Si (space group Fd-3m), ordered alloy with In on 1 of 16 Si sites, neutral Si15In cell of symmetry F-43m, in shear on (111) along [11-2], other stresses relaxed by DFT-r2SCAN → volume change (at 21% shear strain) -1.6 %, volume change (at 24.5% shear strain) -2.3 %, volume change (at 28% shear strain) -3.0 %, volume change (at 31.5% shear strain) -3.9 %, volume change (at 35% shear strain) -4.8 %, volume change (at 38.5% shear strain) -5.8 %
Rh (space group #225), in tension along [111], other stresses relaxed by DFT-r2SCAN (remark: run without spin, though a magnetic state lies lower at the highest stress) → volume change (at 1% tensile strain) 0.6 %, volume change (at 2.5% tensile strain) 1.5 %, volume change (at 5% tensile strain) 3.1 %, volume change (at 7.5% tensile strain) 4.8 %
Ge (space group #227), in shear on (110) along [1-10], other stresses relaxed by DFT-r2SCAN → volume change (at 21% shear strain) -0.6 %, volume change (at 24.5% shear strain) -1.0 %, volume change (at 28% shear strain) -1.4 %, volume change (at 31.5% shear strain) -2.0 %, volume change (at 35% shear strain) -2.8 %, volume change (at 38.5% shear strain) -3.7 %
MgO (magnesium oxide) (space group #225), in shear on (110) along [001], other stresses relaxed by DFT-r2SCAN (remark: past the first instability in r2SCAN) → volume change (at 31.5% shear strain) 1.8 %, volume change (at 33.8% shear strain) 2.4 %, volume change (at 35% shear strain) 2.8 %, volume change (at 36.8% shear strain) 3.5 %, volume change (at 38.5% shear strain) 4.1 %